With B3LYP-D4/C-PCM, we obtain for the first transition state in the aqueous cleavage of the Si-O bond of Si(OH)3-OH by OH⁻ (3 further explicit waters, etchant at 1 mol/L, associative path; at this point: Si-O forms) a length of the Si–O bond to the leaving group of 1.680 Å, an imaginary frequency magnitude of 216 1/cm, a silicon–oxygen separation along the forming bond of 2.330 Å and an entering group–reaction centre–leaving group angle of 175 degrees.

With B3LYP-D4/C-PCM, we obtain for the first transition state in the aqueous cleavage of the Si-O bond of SiH3-OSiH3 (a cluster model of hydrogen silsesquioxane) by HF (3 further explicit waters, etchant at 1 mol/L, associative path; at this point: Si-F forms and 2 H transfers) a length of the Si–O bond to the leaving group of 1.792 Å, an imaginary frequency magnitude of 525 1/cm, a silicon–fluorine separation along the forming bond of 1.898 Å and an entering group–reaction centre–leaving group angle of 175 degrees.

Calculations on the second transition state in the aqueous cleavage of the Si-O bond of SiF2-O in the ring SiF2O(SiH2O)4 (a cluster model of SiO2) by acid hydrolysis with H3O⁺ (3 further explicit waters, etchant at 1 mol/L, associative path; at this point: H transfer) with B3LYP-D4/C-PCM yield a length of the Si–O bond to the leaving group of 1.816 Å and an imaginary frequency magnitude of 402 1/cm.

Calculations on the third transition state in the aqueous cleavage of the Si-O bond of Si(CH2Cl)(OH)2-OSiH3 (a cluster model of a low-k film or a silane's monolayer) by HF (3 further explicit waters, etchant at 1 mol/L, associative path; at this point: Si-O breaks) with B3LYP-D4/C-PCM yield a length of the Si–O bond to the leaving group of 2.286 Å and an imaginary frequency magnitude of 100 1/cm.

Calculations on the second TS in the Si-O bond-breaking reaction of the SiO<sub>2</sub> model cluster Si(OH)<sub>2</sub>F-OSiH<sub>3</sub> with H<sub>2</sub>PO<sub>4</sub>⁻(aq) (3 further explicit waters, etchant at 1 mol/L, associative path; at this point: H transfer) with B3LYP-D4/C-PCM yield a length of the Si–O bond to the leaving group of 1.882 Å and an imaginary frequency magnitude of 474 1/cm.

Calculations on the first intermediate in the aqueous cleavage of the Si-O bond of Si(OH)3-OZr(OH)3 (a cluster model of a silicate of Zr) by HF with H3O⁺ (3 further explicit waters, etchant at 1 mol/L, its parts already together, associative path; at this point: adduct) with B3LYP-D4/C-PCM yield a length of the Si–O bond to the leaving group of 1.736 Å, a new-bond length d(Si–F) of 1.725 Å and a ∠(new bond, bond to LG) of 178 degrees.

Calculations on the second intermediate in the aqueous cleavage of the Si-O bond of SiF3-OGe(OH)3 (a cluster model of SiGe's oxide) by HF2⁻ (3 further explicit waters, etchant at 1 mol/L, associative path; at this point: adduct) with B3LYP-D4/C-PCM yield a length of the Si–O bond to the leaving group of 1.878 Å.

With B3LYP-D4/C-PCM, we obtain for the Si(OSiH<sub>3</sub>)<sub>2</sub>Cl-OSiH<sub>3</sub> cluster model of SiO<sub>2</sub> at the first transition state of silicon–oxygen bond scission by OH⁻ in water (3 further explicit waters, etchant at 1 mol/L, associative path; at this point: Si-O forms and H transfer) a length of the Si–O bond to the leaving group of 1.662 Å, an imaginary frequency magnitude of 146 1/cm, a silicon–oxygen separation along the forming bond of 2.376 Å and an entering group–reaction centre–leaving group angle of 179 degrees.